## SF4 adsorbed on bare Mo(110), coverage 0.89 per nm², intact
r²SCAN+rVV10 results
remark: at best metastable, as a reacted form is lower in r2SCAN+rVV10
adsorbate net charge from Bader analysis: -0.08 e
work function shift upon adsorption: -0.76 eV

## Al(NMe2)3 adsorbed on Ru(0001), with a full layer of H in fcc hollows, coverage 0.99 per nm², intact
r²SCAN+rVV10 results
remark: a bond of the surface opens
adsorbate net charge from Bader analysis: 0.46 e
work function shift upon adsorption: -0.96 eV